First-principles data

r²SCANh run on CsCdAs in P4/nmm finished: calculated E_g = 0.96 eV
HSE06 hybrid DFT run on famatinite (Cu3SbS4), uniaxial strain ∥ [100]: -1% (remark: doubtful) finished: calculated E_g = 0.80 eV [measured: unstrained Cu3SbS4 (famatinite, I-42m): band gap 0.74 eV (298 K)]
HSE06 hybrid DFT run on NaAgYInI6 in #146, +2% (0001) biaxial strain finished: calculated E_g = 3.25 eV
DFT-LDA run on Cs2Mg2AsSb in #99 finished: calculated E_g = 0.90 eV
mBJ run on LaY2LuO6 in #156 finished: calculated E_g = 4.81 eV
WC run on VNb4N5 in P-6m2 finished: calculated E_g = 0.00 eV
PBE0 run on SnGeSi2O8 in #10 finished: calculated E_g = 5.33 eV
RS-DDH run on α-gallium oxide, uniaxial strain ∥ [1-100]: +1.5% finished: calculated E_g = 5.26 eV [measured: unstrained Ga2O3 (α, corundum, R-3c): band gap 5.1 eV]
HSE06 hybrid DFT run on RbLiGa2S4 in I-4, +1% biaxial strain in the (100) plane finished: calculated E_g = 3.49 eV
PBEsol+DMFT run on TiMoSi3C5 in #156, +1% (0001) biaxial strain finished: calculated E_g = 0.00 eV
LMBJ run on BeAl2SiN4 in I-42m finished: calculated E_g = 4.98 eV
MS-B86bl run on FeB2O4 in #15 (remark: not the ground state) finished: calculated E_g = 0.82 eV